the gas-phase dissociation HfCpMe → HfCp + CH3 | ωB97M-V//ωB97X-D3(BJ) (remark: not checked against measurements; spin-contaminated) | bond dissociation energy (BDE) at 0 K 3.14 eV
gas-phase SiCl₃(NSi₂H₆) fragmentation yielding SiCl₃ and NSi₂H₆ | B2GP-PLYP-D3(BJ)//ωB97X-D3(BJ) (remark: not checked against measurements) | bond dissociation energy (BDE) at 0 K 5.02 eV